DFT results

At the r2SCAN level, an O atom (bonded to 1 In and 3 Zn; 3.31 Å from the defect) at an O vacancy with one H 3.4 Å away (charge -1; as H on metal; the missing O was bonded to 3 In and 1 Zn; the metals nearest to the vacant site are In at 1.7 Å, In at 2.0 Å, In at 2.4 Å, In at 2.5 Å and Zn at 3.7 Å) in amorphous ternary oxide containing indium and zinc in a mole ratio of 5 to 1 (remark: not checked against measurements; a learned potential made the glass; the structure isn't a minimum in HSE06; it may ionize in a larger cell; metals trap two of the electrons, and in HSE06 such forms are almost never as stable as charge +1; without the cell's charged background, about 0.2 eV higher per unit of positive charge; with the core hole its sign may differ) shows an O 1s BE shift (initial state only) vs. mean O BE of the defect-free film of 0.17 eV and an initial-state ΔBE(O 1s) vs. the same atom without the defect of 0.15 eV.